Simulation summary

SCAN+rVV10 gives Al2InNAs2 (space group I-4m2, no. 119) (+2% biaxial strain in the (001) plane) a mean atomic volume of 19.1 Å^3/atom.

WC predicts that Sc2TeS (space group P63/mmc, no. 194) has an average DOS within approximately ±0.2 eV of the Fermi level of 0.350 states/eV per atom.

hybrid DFT (HSE06) gives Ag2CdGeSe2Te2 (space group Fmm2) (on the lattice of Ag2CdSiSe2Te2) a calculated E_gap of 0.49 eV.

AM05 gives RbCsH2Se2 (space group P1, no. 1) a calculated E_gap of 2.64 eV.